Within rev-vdW-DF2, the dissociation of adsorbed Al(CH3)2Cl into adsorbed Al(CH3)Cl and CH3 on mixed Al/Co-terminated CoAl(110) precovered with 14.3 aluminum atoms per nm² (0.91 nm² of surface per periodic cell) (remark: this method missed its lab check on clean surfaces' barriers) is found to have an E_TS relative to the gas-phase reactant of -1.56 eV.

Within DFT-HSE06, defect complex of C_O and H near the interface of amorphous Al2O3 on amorphous InGa3Zn2O8 (a-InGa3Zn2O8 side of interface 1, d = 1.8 Å) (remark: one site in one model; the passivant doesn't stay bonded at the defect) is found to have a total spin moment in charge state +7 of 0.00 Bohr magnetons.

H2* → 2 H* on the Si-terminated (112) surface of tetragonal WSi2 with 9.6 preadsorbed H atoms per nm² (1.24 nm² of surface per periodic cell) was studied in optB88-vdW//rev-vdW-DF2 (remark: the same calculation in rev-vdW-DF2 missed its lab check on clean surfaces' barriers), where its forward activation barrier from the adsorbed reactant equals 1.43 eV, its E_TS relative to the gas-phase reactant equals 1.33 eV and its ΔE_a,app (covered − clean), with gas-phase reference states equals 0.69 eV.

Within rev-vdW-DF2, CH3CH2I adsorbed on the Mo(110) surface at an ethylbenzene precoverage of 1.7 nm⁻² (1.75 nm² cell, PhEt: ethylbenzene) (remark: the search may have missed a lower arrangement of the layer) is found to have a net Bader charge of the adsorbate of -0.20 e, a ΔΦ_ads of -0.13 eV and a highest harmonic vibrational frequency of the adsorbate of 3031 cm^-1.

O at an interstitial site in amorphous Ga-Zn oxide (Ga:Zn = 5:1 at. ratio) (site whose q = 0 optimized structure is a peroxide, cation distances 2.00 Å (Ga) and 2.32 Å (Zn) for one O, 1.89 and 1.93 Å (both Ga) for the other) was studied in HISS (remark: a learned potential made the glass; not checked against measurements, and a related check on crystals missed; a single hole may be bound too weakly; one site in one model), where its (0/-) acceptor level below the conduction band equals 2.17 eV, its (-/2-) double acceptor level below the conduction band equals 2.51 eV, its (0/-) acceptor level above the valence band equals 2.09 eV and its (-/2-) double acceptor level above the valence band equals 1.74 eV.

Within r2SCAN on r2SCAN+rVV10 geometries, intact adsorbed BH3 on bare C54-TiSi2(001) (coverage 0.64 per nm²) (remark: the thin slab distorts; the surface is metastable, as it has a lower form; a bond of the surface opens) is found to have a work function with the adsorbate present of 4.03 eV.

Within DFT-r2SCAN, tungsten carbide (space group #187) (structure type WC, [0001] tensile test with a constant 2 GPa equal triaxial tensile prestress, otherwise relaxed, stress and strain zeroed after prestressing) (remark: past the first instability in r2SCAN) is found to have a ΔV/V_0 at 12.5% tensile strain of 8.6 %, a ΔV/V_0 at 15% tensile strain of 10.3 %, a ΔV/V_0 at 17.5% tensile strain of 12.1 %, a ΔV/V_0 at 20% tensile strain of 13.8 %, a ΔV/V_0 at 22.5% tensile strain of 15.3 % and a ΔV/V_0 at 25% tensile strain of 16.6 %.

Within DFT-r2SCAN, Zr-site Au in amorphous ZrB2 (site-averaged) (remark: not checked against measurements; a learned potential made the glass; some hops end in hardly any well; some hops differ from the host atom's; only 2 sites gave a value; sites were chosen for an easy hop of the host's atom) is found to have a vacancy-assisted diffusion activation energy measured from the Zr self-diffusion value (difference of migration barriers, less the binding to the vacancy) of -0.81 eV.

Within optB88-vdW//rev-vdW-DF2, the surface reaction SiCl3(a) → SiCl2(a) + Cl(a) on the Si termination of HfSi(210) (unit cell axes b < c < a) (remark: the same calculation in rev-vdW-DF2 missed its lab check) is found to have a forward activation barrier from the adsorbed reactant of 0.07 eV.

Within r2SCAN+rVV10, a free-standing Hf0.5Zr0.5O2 slab (parent phase: tetragonal P42/nmc, orientation: (101), cation layers: 5) (indexed with a = 3.6 Å, b = 3.6 Å, c = 5.2 Å, Hf and Zr on alternating planes, each surface with 4 added O in peroxide form per 45 Å²) (remark: not checked against measurements; it may have no barrier to the lower form; only metastable; the k-mesh can miss a band edge) is found to have a χ (face with higher E_vac) of 4.19 eV.

La on Zr's site next to a vacancy of O in ZrSiO4 (space group I41/amd) (in its lowest form at each charge) was studied in DD-r2SCAN (remark: not checked against measurements), where its relaxation volume of the defect with charge +1, electron chemical potential at the VBM equals 13.5 Å3, its relaxation volume ΔV_rel of the +1 charge state, Fermi energy at the conduction band edge equals 17.8 Å3, its dΔE_f/dε for (001) in-plane biaxial strain (positive in tension), q = +1, ε_F = 0 at the VBM equals -191 meV/%, its strain derivative of the defect formation energy for uniaxial stress along [100] (tensile strain positive), charge state +1, E_F at the VBM, minimum over defect orientations equals -104 meV/% and its strain coefficient of the formation energy (tension positive) for uniaxial loading along [100] with free lateral relaxation, most positive over orientations, charge +1, Fermi level at E_V equals -78 meV/%.

Within RPBE, a 2-atom Co cluster on bare IrO2(110) (lowest form found, unreacted with the surface) (remark: the same calculation in r2SCAN+rVV10 missed its lab check; the thin slab distorts) is found to have an E_f/atom, referenced to the bulk metal of 1.03 eV and an energy released per atom on forming the adsorbed cluster from free gas-phase atoms (positive if exothermic) of 3.32 eV.

P trapped at a vacancy of Al in Ru2Al3 (space group I4/mmm) (the lowest of the inequivalent Al sites, P next to 5 Ru and 5 Al) was studied in DFT-r2SCAN, where its P LVM energy (lowest of 3 modes, fixed host) equals 38 meV, its P vibrational energy ħω (middle of three modes, frozen host lattice) equals 40 meV and its ħω_max of the three P modes (fixed host) equals 40 meV.

Within ωB97X-D3(BJ), the reactant complex of the gas-phase abstraction Co(EtCp)2 + H → Co(cyclo[C(CHCH3)CHCHCHCH])(EtCp) + H2 (spin triplet) is found to have an integrated spin density on the atoms of reactant 1 of 2.08.

The reaction O-GaMe2* + glycol → O-GaMe(OCH2CH2OH)* + CH4 (co-reactant's ligand exchange; following O-H* + GaMe3 → O-GaMe2* + CH4; the grafted Ga is bonded to one O and one OH of the surface) on α-cristobalite SiO2(101) with 4.9 single silanols per nm² (1.63 nm² cell) was studied in HSE06-D3(BJ)//r2SCAN+rVV10 (remark: not checked against measurements; includes a rearrangement of the surface), where its reactant adsorption energy (negative if bound) equals -1.23 eV.

Within ωB97M-V/SMD//B3LYP-D4 with 12 explicit outer waters, the aqueous half-reaction [Sn(HPO4)(OH)3(H2O)2]⁻ + 2 H⁺ + 2 e⁻ ⇌ [Sn(HPO4)(OH)(H2O)]⁻ + 3 H2O (ligand, in any protonation state: phosphate) (remark: the method's mean absolute error on like measurements is 0.19 V) is found to have an E°_red (vs. SHE) of 0.05 V.

A defect pair of a substitutional magnesium impurity at the hafnium site and a substitutional silicon impurity at the hafnium site in monoclinic hafnium oxide (charge -1, spin 1/2, about C1 symmetry, nucleus: Hf with 7 O at 2.00 to 2.26 Å, 2.2 Å from the atom with the most spin) was studied in DFT-HSE06 (remark: this charge is never the stable one; the isotropic part lacks core polarization), where its ¹⁷⁷Hf isotropic hyperfine parameter a_iso equals -21.1 MHz and its ¹⁷⁷Hf anisotropic hyperfine parameter b (A∥ = a + 2b) equals -0.66 MHz.

Nb on Ga's site in beta-Ga2O3 (space group C2/m) (on the Ga site with 6 O neighbours at a mean 2.00 Å, net spin 0 μB at charge +2 and 1 μB at charge +1) was studied in DFT-r2SCAN (remark: the host also self-traps holes; from an extrapolated curve; such barriers missed their lab check, and real ones can be far lower), where its nonradiative hole capture barrier in the Marcus approximation, charge state +1 before capture equals 0.50 eV.

Within DFT-HSE06, a defect pair of a boron-on-nitrogen antisite defect and a nitrogen-on-boron antisite defect in h-boron nitride (space group #194) (at the measured lattice, charge +1, spin 1/2, about Cs symmetry, nucleus: N with 1 N at 1.34 Å and 2 B at 1.45 to 1.54 Å, with the most spin) is found to have an isotropic hyperfine parameter A_iso of ¹⁴N of 14.7 MHz, an axial part b of the ¹⁴N hyperfine interaction (A∥ = a_iso + 2b) of 20.1 MHz, an atomic spin population (Voronoi partitioning) of 0.357 electrons, a site-projected net spin of s character (PAW sphere) of 0.010 electrons and a spin-up minus spin-down p occupation in the atom's PAW sphere of 0.246 electrons.

Within r2SCAN+rVV10//rev-vdW-DF2, the sublimation Ni3(hfac)6(s) → Ni3(hfac)6(g) (ordered representation of a disordered molecular crystal, in space group P21/c, primitive cell containing 4 formula units) (remark: the same calculation in rev-vdW-DF2 missed its lab check on differences between like compounds) is found to have a ΔE_sub (static, no vibrations) of 226.9 kJ/mol and a subl. enthalpy (298 K, ΔE_static − 2RT approximation) of 221.9 kJ/mol.

Within PBEsol on HSE06 geometries, an O vacancy (charge +2; 0.9 Å into the amorphous SiO2 from the SiO2/HfO2 interface nearest the channel's upper face; nearest its centre are O at 2.4 Å, O at 2.4 Å and Si at 2.9 Å) in a stack of HfO2/SiO2/(001) Si heterostructure (remark: atoms' shifts narrowly missed their lab check; one small model of the interface; includes a wider rearrangement of the stack; atoms move off their sites; a lower structure may be missing) is found to have a defect-induced O 1s core-level binding energy shift (initial-state approximation, single atom at 3.6 Å from the defect centre, 3rd highest in value of 3 groups there) of -0.67 eV, an initial-state O 1s core-level shift (CLS) in binding energy due to the defect for a single atom at 3.6 Å from its centre (2nd highest in value of 3 inequivalent sites there) of 0.42 eV, a defect-induced chemical shift of the oxygen 1s binding energy (initial state, one atom, highest value among 3 environments at 3.6 Å from the defect centre) of 0.70 eV, a defect-induced initial-state ΔE_B(Si 2p) for one atom at a distance of 3.6 Å from the defect center of 0.59 eV, a defect-induced initial-state ΔE_B(Si 2p) for one atom at a distance of 3.7 Å from the defect center of 0.83 eV and a defect-induced initial-state ΔE_B(Hf 4f) for one atom at a distance of 3.8 Å from the defect center of 0.52 eV.

Migration of the phosphorus interstitial in rhodium silicide (space group #62) (P on the Si site with that Si atom displaced, slowest direction, along [100]) was studied in RPBE + harmonic transition-state theory on rescaled r2SCAN geometries and vibrations (remark: not checked against measurements; the lowest interstitial has a host atom off its site, which may take a high barrier to reach; in the undisturbed crystal it would dissolve less, bind to vacancies more strongly and perhaps move faster; one saddle of the network is mostly a move of host atoms, with an assumed prefactor; one hop wasn't confirmed by a DFT saddle, so a barrier may be higher; most of the impurity would be trapped at vacancies, so a measured diffusivity would be lower; reaching this path from the most stable site may cost more), where its log₁₀ D (D in m²/s) at 100 °C equals -22.2, its log₁₀ D (D in m²/s) at 400 °C equals -15.5, its log₁₀ D (D in m²/s) at 800 °C equals -12.4, its activation energy for diffusion from the Arrhenius slope at 400 °C equals 1.12 eV and its log₁₀[D₀/(m² s⁻¹)] at 400 °C equals -7.2.

An O atom (bonded to 2 In, 1 Ga and 1 Zn; 2.79 Å from the defect) at an O vacancy with one H 3.7 Å away (charge -1; as H on metal; the missing O was bonded to 1 In, 1 Ga and 1 Zn; the metals nearest to the vacant site are In at 2.2 Å, In at 2.6 Å, Ga at 3.3 Å, Zn at 3.6 Å and Ga at 3.8 Å) in non-crystalline In–Ga–Zn oxide with [In]:[Ga]:[Zn] = 2:1:1 was studied in LAK on r2SCAN geometries (remark: such values missed their lab check; a learned potential made the glass; it may ionize in a larger cell; metals trap two of the electrons, and in HSE06 such forms are almost never as stable as charge +1; includes a lasting rearrangement of the glass), where its ¹⁷O quadrupole coupling constant (C_Q) equals -0.98 MHz.

Within DD-r2SCAN, a defect pair of a substitutional sulfur impurity at the nitrogen site and a missing aluminum atom in wurtzite aluminum nitride (total spin moment of 1 μB in the -1 charge state and 0 μB in the -2 charge state) (remark: such values missed their lab check) is found to have a relaxation energy in charge state -1, from the equilibrium geometry of charge state -2 of 0.83 eV, a S (q = -1, from the q = -2 geometry) of 13, an effective phonon energy at charge -1, -1/-2 configuration coordinate of 57 meV, a relaxation energy in charge state -2, from the equilibrium geometry of charge state -1 of 0.86 eV, a S (q = -2, from the q = -1 geometry) of 12 and an effective phonon energy at charge -2, -1/-2 configuration coordinate of 62 meV.